Calculated properties

DFT-PBEsol gives YSc2InN4 in No. 47 (ε_biax = +1% in the (100) plane) a unit cell dimension a of 3.260 Å, a cell length b of 4.718 Å, a c-axis length of 6.532 Å, a mass per unit volume of 5.779 g/cc, a mean NN distance of 2.298 Å and a shortest center-to-vertex distance in the N coordination polyhedron of 2.282 Å.
DFT-PBE gives Cr4CAsP in No. 189 a unit cell dimension a of 9.610 Å and a c-axis length of 3.023 Å.